Simulation summary

tetragonal LaBiO$_{2}$Se in I4mm, No. 107 by B3PW91 → calculated bandgap energy 2.61 eV